Simulation summary

compound & space group & functional & remark & bulk modulus divided by modulus of rigidity & longitudinal speed of sound [km/s] & transverse speed of sound [km/s] & average sound speed v_avg [km/s] & Debye temperature (ΘD) [K] & minimal lattice thermal conductivity (k_min) [W/(m·K)] \\
\hline
BaPd2InSi & P4/nmm & r2SCAN & metallic, and in good metals electrons carry most of the heat & 4.21 & 3.78 & 1.61 & 1.82 & 193 & 0.50 \\
tetragonal SnFeOS & P4/nmm & r2SCAN & - & 1.71 & 4.52 & 2.59 & 2.88 & 330 & 0.80 \\
hexagonal LaPd4Ga6 intermetallic & P-6m2 & r2SCAN & metallic, and in good metals electrons carry most of the heat & 3.40 & 4.38 & 2.02 & 2.27 & 262 & 0.70 \\
triclinic iron vanadium oxide (FeV4O12) & P1 & r2SCAN+U & - & 1.74 & 5.08 & 2.90 & 3.22 & 398 & 1.0 \\
Dy3NS3 & Pnma & r2SCAN & - & 1.97 & 4.31 & 2.37 & 2.65 & 286 & 0.66 \\
rhombohedral magnesium nickel gallium oxide (MgNiGa4O8) & R3m & r2SCAN+U & - & 2.25 & 7.38 & 3.90 & 4.36 & 598 & 1.8 \\
cubic Zr6Pt7Ga16 intermetallic & Fm-3m & r2SCAN & metallic, and in good metals electrons carry most of the heat & 2.54 & 4.44 & 2.26 & 2.53 & 296 & 0.77 \\
ZrTaZn6 & P4/mmm & r2SCAN & metallic, and in good metals electrons carry most of the heat & 1.96 & 4.83 & 2.66 & 2.97 & 354 & 0.91 \\
tetragonal yttrium iridium gallium boride (Y2Ir5GaB2) & P4/mbm & r2SCAN & metallic, and in good metals electrons carry most of the heat & 2.18 & 4.97 & 2.65 & 2.96 & 363 & 0.97 \\
trigonal lanthanum gallium hafnium oxide (La3Ga5HfO14) & P321 & r2SCAN & - & 2.79 & 5.64 & 2.78 & 3.12 & 391 & 1.1 \\
BaHgO2 & P6322 & r2SCAN & - & 3.19 & 3.35 & 1.58 & 1.77 & 191 & 0.47 \\
rhombohedral La2Mg16Ag intermetallic & R3m & r2SCAN & metallic, and in good metals electrons carry most of the heat & 1.50 & 5.28 & 3.14 & 3.47 & 357 & 0.77 \\
Sc4RuRh3 & Pmmm & r2SCAN & metallic, and in good metals electrons carry most of the heat & 2.21 & 5.71 & 3.03 & 3.39 & 397 & 1.0 \\
monoclinic Ni3Sb2Se2 & C2/m & r2SCAN & metallic, and in good metals electrons carry most of the heat & 2.16 & 4.44 & 2.38 & 2.66 & 302 & 0.75 \\
tetragonal calcium ruthenium platinum germanide (Ca2RuPt3Ge4) & P-4m2 & r2SCAN & metallic, and in good metals electrons carry most of the heat & 2.83 & 4.44 & 2.17 & 2.44 & 275 & 0.70 \\
Sr3Mg4Si4 & Immm & r2SCAN & metallic, and in good metals electrons carry most of the heat & 1.19 & 6.01 & 3.78 & 4.17 & 431 & 0.91 \\
tetragonal CrGeSbO6 & P4_2nm & r2SCAN+U & - & 1.82 & 8.10 & 4.56 & 5.07 & 695 & 2.0 \\
chalcopyrite In0.5Ga0.5Sb & - & r2SCAN+rVV10 & - & 1.81 & 3.94 & 2.22 & 2.47 & 233 & 0.47 \\
In3SbO7 & Cmcm & r2SCAN & - & 2.42 & 6.26 & 3.23 & 3.62 & 468 & 1.3 \\
triclinic copper gold fluoride (CuAu2F8) & P-1 & r2SCAN+rVV10 & - & 2.73 & 2.97 & 1.47 & 1.65 & 208 & 0.59 \\
monoclinic Pd8Si2P & C2/m & r2SCAN & metallic, and in good metals electrons carry most of the heat & 4.34 & 4.87 & 2.04 & 2.31 & 283 & 0.84 \\
orthorhombic Y3Ag2Zn9 intermetallic & Immm & r2SCAN & metallic, and in good metals electrons carry most of the heat & 2.10 & 4.47 & 2.41 & 2.69 & 306 & 0.76 \\
cubic cobalt tin selenide (Co4SnSe8) & F-43m & r2SCAN & - & 2.14 & 4.27 & 2.29 & 2.56 & 276 & 0.65 \\
orthorhombic lanthanum copper aluminum selenide (La2CuAlSe5) & Cmc2_1 & r2SCAN & - & 1.93 & 4.30 & 2.38 & 2.65 & 273 & 0.60 \\